First-principles data

When the Σ3 (11-1)/(-1-15)[1-10] asymmetric tilt grain boundary in fcc Cu (pulled along its normal at 0 K with the lateral lattice held, 39-site bicrystal 2.5 Å across at its narrowest with boundaries 14 Å apart) is calculated with PBEsol (remark: not checked against measurements; the boundary gave way in part first, so it may depend much on the loading steps), the change in the ideal tensile strength from the weaker perfect grain's (that being pulled the same way in its smallest cell) is -24.2 %.